Calculated properties

Within HSE06, Cs3GaO3 (C2/m) is found to have a calculated least direct gap of 4.26 eV and a calculated band gap with spin-orbit coupling of 4.26 eV.
C3H4LiN7O (P-1, triclinic) was studied in HSE06, where its calculated least direct gap equals 5.75 eV and its calculated band gap with spin-orbit coupling equals 4.96 eV.
Within HSE06, C10H10N12NiO2 (P21/c, monoclinic) is found to have a calculated least direct gap of 3.76 eV.
Within r²SCAN+U+rVV10, the radium iron chloride RaFe2Cl8 (P-1, triclinic) is found to have a calculated least direct gap of 2.69 eV and a calculated band gap with spin-orbit coupling of 2.66 eV.
the mercury phosphide HgP2 (R3m, rhombohedral) was studied in GW (G0W0 from r²SCAN), where its calculated least direct gap equals 1.38 eV, its quasiparticle weight at valence top equals 0.77, its quasiparticle weight at conduction bottom equals 0.78, its calculated band gap with spin-orbit coupling equals 1.03 eV and its calculated least direct gap with spin-orbit coupling equals 1.31 eV.
SrEu2(PO4)2 (R-3m, rhombohedral) was studied in HSE06, where its calculated least direct gap equals 3.76 eV.
the cesium potassium lead chloride CsKPb2Cl6 (R3, rhombohedral) was studied in r²SCAN+rVV10, where its calculated least direct gap equals 3.18 eV and its calculated band gap with spin-orbit coupling equals 2.00 eV.
SrCaCu2Sb2 (P-3m1) was studied in HSE06, where its calculated least direct gap equals 1.05 eV, its calculated band gap with spin-orbit coupling equals 0.14 eV and its calculated least direct gap with spin-orbit coupling equals 0.87 eV.
UOI3 (C2/m, monoclinic) was studied in HSE06, where its calculated least direct gap equals 1.41 eV.
Within GW (G0W0 from r²SCAN), scacchite (MnCl2) (R-3m) is found to have a calculated least direct gap of 6.13 eV, a calculated band gap with spin-orbit coupling of 5.99 eV, a quasiparticle weight at valence top of 0.78 and a quasiparticle weight at conduction bottom of 0.77.
the rubidium potassium rhenium oxide Rb2KReO4 (I-4, tetragonal) was studied in HSE06, where its calculated least direct gap equals 3.35 eV, its calculated band gap with spin-orbit coupling equals 3.21 eV and its calculated least direct gap with spin-orbit coupling equals 3.36 eV.
ScPO4·2H2O (P21/c, monoclinic) was studied in HSE06, where its calculated least direct gap equals 7.11 eV and its calculated band gap with spin-orbit coupling equals 7.11 eV.
the cesium rubidium gold chloride CsRbAuCl (R3m, rhombohedral) was studied in HSE06, where its calculated least direct gap equals 3.63 eV, its calculated band gap with spin-orbit coupling equals 3.28 eV and its calculated least direct gap with spin-orbit coupling equals 3.58 eV.
Within HSE06, PbMo(BO3)2 (R-3, rhombohedral) is found to have a calculated least direct gap of 1.79 eV.
Within HSE06, NaCo(SO4)F·2H2O (P21/m, monoclinic) is found to have a calculated least direct gap of 5.10 eV.
Cs2SnGe3O9 (P63/m, hexagonal) was studied in HSE06, where its calculated least direct gap equals 4.88 eV, its calculated band gap with spin-orbit coupling equals 4.70 eV and its calculated least direct gap with spin-orbit coupling equals 4.87 eV.
the cesium silver bismuth fluoride CsAgBiF6 (P1, triclinic) was studied in HSE06, where its calculated least direct gap equals 2.90 eV and its calculated band gap with spin-orbit coupling equals 2.80 eV.
Within r²SCAN+U, the rubidium silver cobalt oxide Rb2AgCoO4 (Amm2, orthorhombic) is found to have a calculated least direct gap of 1.63 eV.
Within r²SCAN+rVV10, the calcium lead tin telluride CaPb2Sn3Te6 (C2/m, monoclinic) is found to have a calculated least direct gap of 0.92 eV and a calculated band gap with spin-orbit coupling of 0.41 eV.
the potassium samarium erbium selenide K3Sm2ErSe6 (C2/m, monoclinic) was studied in HSE06 (remark: 4f levels left out), where its calculated least direct gap equals 3.17 eV.
Hg-1212 (Ba2CaCu2HgO6) was studied in HSE06, where its calculated least direct gap equals 2.39 eV and its calculated band gap with spin-orbit coupling equals 1.48 eV.
Within HSE06, the indium tin iodide InSn2I5 (I4/mcm, tetragonal) is found to have a calculated least direct gap of 1.99 eV, a calculated band gap with spin-orbit coupling of 1.71 eV and a calculated least direct gap with spin-orbit coupling of 1.86 eV.
Within HSE06, C6H4Br2S3 (P21/c, monoclinic) is found to have a calculated least direct gap of 3.87 eV and a calculated band gap with spin-orbit coupling of 3.82 eV.
the thallium strontium cerium sulfide Tl2SrCeS4 (P2/m, monoclinic) was studied in HSE06, where its calculated least direct gap equals 1.44 eV, its calculated band gap with spin-orbit coupling equals 0.93 eV and its calculated least direct gap with spin-orbit coupling equals 1.31 eV.
the calcium nickel oxide CaNi2O4 (P2/c, monoclinic) was studied in HSE06, where its calculated least direct gap equals 2.24 eV.
Within r2SCAN, K2Ir(NH3)Cl5 (Pnma, orthorhombic) is found to have a calculated least direct gap of 2.34 eV and a calculated band gap with spin-orbit coupling of 2.15 eV.
Within HSE06, C9H10N2O (P-1, triclinic) is found to have a calculated least direct gap of 3.87 eV and a calculated band gap with spin-orbit coupling of 3.81 eV.
the rubidium silver protactinium telluride Rb2Ag2PaTe4 (C2/m, monoclinic) was studied in HSE06, where its calculated least direct gap equals 1.31 eV.
Within HSE06, C18H8F2S2 (P21/c, monoclinic) is found to have a calculated least direct gap of 3.16 eV and a calculated band gap with spin-orbit coupling of 3.16 eV.
Within HSE06, YIr2O6 (P-31m) is found to have a calculated least direct gap of 0.89 eV.
Within HSE06, C28H40Cl4N2Nb (P1, triclinic) is found to have a calculated least direct gap of 1.92 eV.
AmICl (Pnma, orthorhombic) was studied in r²SCAN+rVV10, where its calculated least direct gap equals 0.97 eV and its calculated band gap with spin-orbit coupling equals 0.44 eV.